Computed values

Ga3Al3B2P8 [R3m], arsenic dopant on a phosphorus site (site 1 of 8), 1 in 24 by r2SCAN+D3(BJ) => ΔE_sub 0.06 eV
TaMo, (001) film, about 11 Å thick ({110} on the underlying cubic axes), with W for the outermost Ta by HSE06 => near-Fermi-level density of states (DOS, window half-width ≈ 0.2 eV) 0.426 states/eV per atom
Sr2AlGeP [P2_1/m] by r²SCAN => average electron effective mass 0.42 m_0
NbMo3S2Se6 [Cm] by rev-vdW-DF2 => near-Fermi-level density of states (DOS, window half-width ≈ 0.4 eV) 0.325 states/eV per atom
WAlO4 [C2/m], (110)-oriented surface, 4.8 Å film by PBEsol => calculated band gap Eg 1.02 eV
SrCaBi6 [P4/mmm] by HSE06 => near-Fermi-level density of states (DOS, window half-width ≈ 0.4 eV) 0.467 states/eV per atom
Y8CSe3S4 [R-3m], neutral interstitial yttrium, 32-atom cell, from the pure elements by HSE06 (remark: doubtful: it includes the strain energy of another functional's geometry) => ΔEf 5.01 eV
YNbN2 [Pnma], (010)-oriented surface, 8.1 Å film by HSE06 => work function φ 3.35 eV
Au5Cu [P4/mmm], (110)-oriented surface, 4.0 Å film by PBEsol => near-Fermi-level density of states (DOS, window half-width ≈ 0.2 eV) 0.346 states/eV per atom
Ti3C [Immm], (100)-oriented surface, 9.1 Å film by PBEsol => work function φ 3.24 eV
Sr2FeNiO6 [Fm-3m], neutral iron vacancy, 40-atom cell by r²SCAN => near-Fermi-level density of states (DOS, window half-width ≈ 0.4 eV) 0.491 states/eV per atom, spin polarization ratio near the Fermi energy -50.67 %, maximum atom-resolved spin moment 2.820 μ_B
CdSn3Se4 [P4/mmm], Ge substituting for Sn (site 2 of 2), 1 in 12 by HSE06 (remark: doubtful: it includes the strain energy of another functional's geometry) => ΔE_sub 0.21 eV
Sr2Cu4ZnSi3 [P-4m2], neutral Cu interstitial, 30-atom cell by HSE06 => near-Fermi-level density of states (DOS, window half-width ≈ 0.4 eV) 0.309 states/eV per atom
YTaN2O [Pmc2_1] by PBEsol => incompressibility 180 GPa
ZrPt6Zn5 [C2/m], neutral zirconium on the platinum site (next to 4 Pt, 7 Zn and 1 Zr), 36-atom cell by r2SCAN+SOC => near-Fermi-level density of states (DOS, window half-width ≈ 0.4 eV) 0.301 states/eV per atom
PtAg5, (10-10) surface slab, about 13 Å thick ({11-20} on the underlying hexagonal axes), with Au for the outermost Ag by HSE06 => near-Fermi-level density of states (DOS, window half-width ≈ 0.2 eV) 0.244 states/eV per atom
Sr6Rh2Ag [P-31m], (10-11) surface, 9.5 Å film by r²SCAN => ⟨dNN⟩ 2.902 Å, film thickness (nucleus to nucleus) 8.070 Å, minimum interatomic distance 2.773 Å
NaLiO2 [P-6m2] by OFR2 => calculated band gap Eg 1.67 eV
CaAg2SnS4 [I-42m], (100) surface, 15.3 Å film by r²SCAN => surface energy per unit area 0.66 J m-2
Ta17VN18 [R3m] by PBEsol => near-Fermi-level density of states (DOS, window half-width ≈ 0.4 eV) 0.072 states/eV per atom
AgCu4Al2 [I4/mmm], (100)-oriented surface, 4.5 Å film by r²SCAN => work function φ 4.19 eV
HT-TiPtGe by r2SCAN+SOC (remark: doubtful: it includes the strain energy of another functional's geometry) => formation energy -0.83 eV atom⁻¹
AuCu3-type YbSn3, (111)-oriented surface, 10.7 Å film by LDA (VWN) (remark: doubtful: it includes the strain energy of another functional's geometry) => surface energy per unit area 0.67 J m-2
FeCoNi3 [R3m] by PBEsol => polycrystalline transverse sound velocity 3.415 km s⁻¹, Debye temperature from elastic constants 517.5 K